A neutral Se interstitial in Pd5Se8 in I-4m2 (26-atom cell) was studied in r2SCAN, where its maximum host-atom displacement equals 2.225 Å.

Within r2SCAN, a neutral Al interstitial in YbAl2Ge2 in P-3m1 (30-atom cell) is found to have a maximum host-atom displacement of 0.134 Å.

Within r2SCAN, H_i^× in YPd7Si2 in I4/mmm (30 atoms per supercell) is found to have a maximum host-atom displacement of 0.087 Å.

Within r2SCAN, H_i^× in NbWMo14 in P4/mmm (32 atoms per supercell) is found to have a maximum host-atom displacement of 0.076 Å.

Within PBEsol, a neutral B interstitial in UCu4Al8 in I4/mmm (26-atom cell) is found to have a maximum host-atom displacement of 0.125 Å.

Cu_i^× in CuHg2GaTe4 in I-4 (32 atoms per supercell) was studied in r2SCAN, where its maximum host-atom displacement equals 0.407 Å.

V_Te^× (6-fold site) in CsGdZnTe3 in Cmcm (36 atoms per supercell) was studied in PBEsol, where its maximum host-atom displacement equals 0.656 Å.

A neutral Se interstitial in Cu6MnWSe8 in P-4m2 (32-atom cell) was studied in r2SCAN, where its maximum host-atom displacement equals 1.149 Å.

V_N^× (next to 2 B) in Al2B4N3P3 in C222 (48 atoms per supercell) was studied in r2SCAN, where its maximum host-atom displacement equals 0.389 Å.

Xe_i^× in SrAg2Al3 in P6/mmm (36 atoms per supercell) was studied in r2SCAN, where its maximum host-atom displacement equals 0.696 Å.

Within r2SCAN, a neutral H interstitial in Y2MnSnO6 in R3 (40-atom cell) is found to have a maximum host-atom displacement of 0.739 Å.

Within r2SCAN, C_i^× in Mg3RhAg in Cmcm (30 atoms per supercell) is found to have a maximum host-atom displacement of 0.326 Å.

H_i^× in AgVF6 in C2/m (32 atoms per supercell) was studied in PBEsol, where its maximum host-atom displacement equals 0.700 Å.

Within r2SCAN, Cu_i^× in ordered Sn0.0625Ge0.0625Si0.875 in Cm (48 atoms per supercell) is found to have a maximum host-atom displacement of 0.088 Å.

Cu_i^× in HfTiSe3Te in P21/m (24 atoms per supercell) was studied in r²SCAN+D3(BJ), where its maximum host-atom displacement equals 0.067 Å.

Hf_V^× in Hf5VC2N4 in P3m1 (48 atoms per supercell) was studied in r2SCAN (remark: doubtful: the cells may differ in a second way, such as a distortion that only some of them made, so their differences needn't come from the stated change), where its maximum host-atom displacement equals 0.161 Å.

Within r2SCAN, a neutral O interstitial in Sr4Zn in I4/mmm (25-atom cell) is found to have a maximum host-atom displacement of 0.261 Å.

Within r2SCAN, La_i^× in La2PdSi3 in P6/mmm (24 atoms per supercell) is found to have a maximum host-atom displacement of 0.625 Å.

Within r2SCAN, v_Ge^× in Ca3Ga2Ge2 in Immm (35 atoms per supercell) is found to have a maximum host-atom displacement of 0.166 Å.

A neutral Zr vacancy (15-fold site) in Zr3IrN in Cmcm (30-atom cell) was studied in r2SCAN, where its maximum host-atom displacement equals 0.187 Å.

Within r²SCAN+rVV10, I_i^× in ordered In0.5Al0.5I2 in P21/m (24 atoms per supercell) is found to have a maximum host-atom displacement of 2.983 Å.

Within r2SCAN, H_i^× in La3Ti4O12 in Amm2 (38 atoms per supercell) is found to have a maximum host-atom displacement of 0.452 Å.

Li_i^× in MgCuSb in Cmc21 (24 atoms per supercell) was studied in r2SCAN, where its maximum host-atom displacement equals 0.232 Å.

Within r2SCAN, a neutral Hg interstitial in Cd4Hg2S3Se3 in Pmm2 (24-atom cell) is found to have a maximum host-atom displacement of 2.099 Å.